{"compound": "AlN", "space_group": "Fm-3m", "system": "(001) surface, 6.1 Å film", "experimental value": "AlN (P63mc): ionisation energy = 9.5 eV (air-exposed epitaxial film, unchanged after sputter and anneal, synchrotron ARUPS)", "method": "rVV10", "ionization energy [eV]": 4.99}
{"compound": "TaWMo", "space_group": "Fmm2", "system": "(110) surface, 5.3 Å film", "method": "PET-OMat-S (machine-learned potential)", "surface energy [J/m2]": 2.99}
{"compound": "In₂CS(112̄0) surface", "space_group": "P3m1", "system": "3.8 Å film", "method": "PET-MAD-S 1.6 (machine-learned potential)", "surface energy [J/m2]": 0.68}
{"compound": "HfTaNbC₃", "space_group": "P3m1", "method": "r2SCAN", "density of states within about 0.4 eV of the Fermi level [states/eV per atom]": 0.274}